At the r²SCAN+rVV10 level, a surface Hf atom (bonded to 6 O, and to O of the adsorbate; 1.1 Å below the adsorbate-free surface's top heavy atom) beside reacted HCOOH (split into CHO2 (on Hf) and H (on O)) on clean m-HfO2(001) (coverage 0.95 per nm²) (remark: the surface is metastable, as it has a lower form; other products may be lower) shows a length of the shortest hafnium–oxygen bond of 1.99 angstrom, a largest bonded Hf–O distance of 2.31 angstrom and an interatomic distance of the Hf-O bond (substrate to adsorbate) of 2.25 angstrom.